First-principles data

Formula, Space group, System, Method, Electronic density of states near the Fermi level (within about 0.4 eV) [states/eV per atom]
Pd2Ge, I4/mmm, "neutral Pd-on-Ge antisite, 24-atom cell", GGA-PBEsol, 0.373